DFT results

With DFT (r2SCAN), we obtain for interstitial B paired with Co substituting for Cu in copper in Fm-3m (108-site supercell) (remark: not checked against measurements; the lone B has another site of nearly the same energy; the functionals find different magnetic states; a lower filling of the d orbitals may be missing) a binding energy of the lowest-energy configuration found (positive = attractive) of 0.388 eV.
With RPBE on rescaled r2SCAN geometries, we obtain for the pair of substitutional Ge on the Si site and off-centre substitutional O on the Ni site in nickel monosilicide in Pnma (MnP type structure, 96-site supercell) (remark: not checked against measurements; may include binding to the vacancy beside O) a binding energy of the lowest-energy configuration found (positive = attractive) of 0.278 eV.